compound; case; theory; remark; electron affinity [eV]
ZrTiSe4; isolated sheet, +1.6% in-plane biaxial strain; r2SCAN; -; 5.43
Mo3S4Se2; isolated sheet, -0.5% in-plane biaxial strain; PBE; doubtful; 4.11
Ge2SbAlS5; sheet, +0.8% biaxial strain in its plane; RPBE; doubtful; 4.03
HfPtSSe3; isolated sheet; PBEsol; doubtful; 4.90